formula, space group, system, theory, remark, result
MnCaO2, "R-3m, no. 166", -, r2SCAN+U, -, formation energy -2.6 eV atom⁻¹
rock-salt BaTe, Fm-3m, -, r2SCAN+rVV10, -, total magnetic moment per atom 0.0 Bohr magnetons per atom
FeSi64, "P-43m, no. 215", -, DFT-r2SCAN, -, crystal density 2.38 g/cc; energy above the lowest-energy combination of other phases 37 meV per atom; cohesive energy 4.64 eV atom⁻¹
N6H24Rb3TlMg9RuF30, "P1, no. 1", -, DFT-HSE06, -, theoretical energy gap 4.2 eV
ZrBr3, "Fddd, no. 70", -, r2SCAN+rVV10, -, V/N 30 Å^3/atom
HfCdBa2O5, "Pmm2, no. 25", -, DFT-r2SCAN, -, formation energy -2.9 eV atom⁻¹
Sc3Hf2Sn3, P63/mcm, (0001) surface, DFT-r2SCAN, "on (0001), C next to Hf, H to Hf and Sc", "E_ads(dissociated CH4, adjacent fragments, r2SCAN) -1.08 eV"
Cr2GaO5, "Cmcm, no. 63", -, r2SCAN+rVV10, -, shear elastic modulus 80 GPa; E 213 GPa
Zn3V4Li (001) surface, "C2/m, no. 12", -, DFT-r2SCAN, -, work function Φ 4.2 eV
CsSc18As12Te9, P-62m, -, DFT-r2SCAN, -, crystal density 4.72 g/cc; energy above the lowest-energy combination of other phases 55 meV per atom; cohesive energy 4.70 eV atom⁻¹; DOS at the Fermi level 0.29 per eV per atom
La2OsSe, R-3m, -, DFT-r2SCAN, -, crystal density 8.14 g/cc; energy above the lowest-energy combination of other phases 235 meV per atom; cohesive energy 5.61 eV atom⁻¹; DOS at the Fermi level 0.09 per eV per atom
Zn3AsTe2 (100) surface, "Pbca, no. 61", -, r2SCAN+rVV10, -, surface energy 0.4 J/m2